| Formula | Symmetry | System | Functional | Result |
|---|---|---|---|---|
| Ba2SrIn | P4/mmm | - | rev-vdW-DF2 | lowest Γ-point phonon frequency excluding acoustic modes (imaginary reported as negative) 45.61 1/cm |
| AlGaTe3 | Cc | +1% biaxial strain in the (100) plane | HSE06 hybrid DFT | lowest Γ-point phonon frequency excluding acoustic modes (imaginary reported as negative) 36.72 1/cm |
| gallium(II) telluride | R-3m | uniaxial strain ε = +0.75% along [11-20] | rVV10 | lowest Γ-point phonon frequency excluding acoustic modes (imaginary reported as negative) 44.20 1/cm |
| SnCdSSe | P-6m2 | at the lattice parameters of CdPbSSe | PET-MAD-S 1.6 (machine-learned potential) | lowest Γ-point phonon frequency excluding acoustic modes (imaginary reported as negative) -27.45 1/cm |
| TiRu5 | Cmmm | - | DFT (PBEsol) | lowest Γ-point phonon frequency excluding acoustic modes (imaginary reported as negative) 111.2 1/cm |
| copper phosphide Cu4P | I4/m | - | HSE06 hybrid DFT | lowest Γ-point phonon frequency excluding acoustic modes (imaginary reported as negative) -84.45 1/cm |
| magnesium cadmium oxide Mg4CdO5 | C2/m | - | r2SCAN meta-GGA | lowest Γ-point phonon frequency excluding acoustic modes (imaginary reported as negative) 136.7 1/cm; directionally averaged lattice thermal conductivity κL at 300 K 8.404 W/m-K; average lattice thermal conductivity of the isotopically pure crystal at 300 K 8.611 W/m-K |
| CaZrNb2B8 | Immm | - | r2SCAN meta-GGA | lowest Γ-point phonon frequency excluding acoustic modes (imaginary reported as negative) 170.4 1/cm |
| LaYTl2S4 | P2/m | +2.4% biaxial strain in the (001) plane | r2SCAN meta-GGA | lowest Γ-point phonon frequency excluding acoustic modes (imaginary reported as negative) 30.26 1/cm; average high-frequency dielectric constant 6.293; isotropically averaged refractive index n(λ → ∞) 2.509 |
| Al2In3P3As2 | Imm2 | - | DFT-LDA | lowest Γ-point phonon frequency excluding acoustic modes (imaginary reported as negative) 46.41 1/cm |
| intermetallic W5Ta4 | C2/m | at the lattice parameters of W5Mo4 | DFT (PBEsol) | lowest Γ-point phonon frequency excluding acoustic modes (imaginary reported as negative) 92.36 1/cm |
| scandium titanium phosphide ScTiP2 | R-3m | at p = 10 GPa | DFT (PBEsol) | lowest Γ-point phonon frequency excluding acoustic modes (imaginary reported as negative) 238.6 1/cm |